- bare wurtzite ZnO(10-10), top Zn atom (originally bonded to 3 O) carrying 1 Me2amd (the surface has 1 H on its O atoms; Me2amd = N,N'-dimethylacetamidinate), 1.34 nm² cell: r2SCAN+rVV10 Bader charge of the Zn atom 1.28 e, total Bader charge of the ligands -0.53 e, outward displacement of the Zn atom 0.38 Å, length of the Zn atom's shortest bond to the surface 1.93 Å, number of the Zn atom's remaining bonds to the surface 3